crystal & symmetry & case & method & formation energy [eV] \\
\hline
Na$_{2}$PdH$_{4}$ & I4/mmm & neutral vacant Na site (VNa), 28-atom cell, chemical potentials of the pure elements & DFT-r2SCAN & 3.98 \\